Calculated properties

At the PBEsol+SOC level, ZrTiPbO₂ (Cmcm) shows an electronic density of states near the Fermi level (within about 0.2 eV) of 0.655 states/eV per atom, a maximum site-projected spin moment of 0.520 μB and a maximum absolute local orbital moment of 0.015 μB. At the PBEsol+SOC level, Zr2RhAu (P4/mmm) shows an electronic density of states near the Fermi level (within about 0.2 eV) of 0.957 states/eV per atom and a mean Fermi velocity ⟨v_F⟩ of 4.618 10⁵ m/s. At the DFT (PBEsol) level, Ti2Rh (I4/mmm) (-3.6% biaxial strain in the (001) plane, other dimensions held) (remark: doubtful: the average over energy may be far from the value at the Fermi level itself, and can even change the other way) shows an electronic density of states near the Fermi level (within about 0.2 eV) of 0.401 states/eV per atom. According to optB86b-vdW, NbMoCN (R3m) (external pressure of 10 GPa) has an electronic density of states near the Fermi level (within about 0.2 eV) of 0.426 states/eV per atom and a mean Fermi velocity ⟨v_F⟩ of 4.898 10⁵ m/s. At the rSCAN level, Pd (Fm-3m) (-0.8% uniaxial strain along [111]) shows an electronic density of states near the Fermi level (within about 0.2 eV) of 2.150 states/eV per atom, a mean Fermi velocity ⟨v_F⟩ of 2.942 10⁵ m/s, a Drude plasma energy ħω_p averaged over directions of 7.359 eV, a Drude plasma frequency for light polarized in the basal plane of 7.280 eV, a free-carrier plasma energy in the c direction of 7.513 eV and a direction-averaged resistivity scaling figure of merit (ρ_0λ) of 4.422 10⁻¹⁶ Ω m². Experiment gives unstrained Pd (Fm-3m) a plasma energy of 6.5 eV (crystalline, Drude fit) and a plasma energy of 5.5 eV. At the r2SCAN meta-GGA level, Nb₂Pt (I4/mcm) (+1.6% biaxial strain in (001), no Poisson relaxation) shows an electronic density of states near the Fermi level (within about 0.2 eV) of 0.865 states/eV per atom, a strain energy per atom of 14.15 meV atom⁻¹ and an average in-plane stress (σ_xx + σ_yy)/2 (tensile > 0) of 7.757 GPa. At the HSE06 hybrid DFT level, Nb₃Ti₂Mo (Amm2) shows an electronic density of states near the Fermi level (within about 0.2 eV) of 1.034 states/eV per atom. According to rev-vdW-DF2, Sc₃Cu₂Zn₃ (P-62m) has an electronic density of states near the Fermi level (within about 0.2 eV) of 0.870 states/eV per atom.